First-principles data

Calculations on Ag4Zn2Si2Se3S5 (P1) (+1.5% uniaxial strain along [100]) with GW (G₀W₀@r2SCAN) yield a theoretical band gap of 2.53 eV.